FrPbCO3F [P-6m2, no. 187]; PET-MAD-S 1.6 (machine-learned potential); volume 18.7 Å³ per atom